Simulation summary

Formula	System	Functional	Remark	Minimum Cl-Zr distance between adsorbate Cl and surface Zr [Å]	Minimum Si-O distance between adsorbate Si and surface O [Å]	Largest adsorption-induced change in Si-Cl bond length [Å]	Largest Δr(Si–Si) upon adsorption [Å]
Si2Cl6 on clean monoclinic ZrO2(-111)	coverage 0.75 per nm², intact	r²SCAN+rVV10	at best metastable, as a reacted form is lower in r2SCAN+rVV10	2.70	1.68	0.179	0.037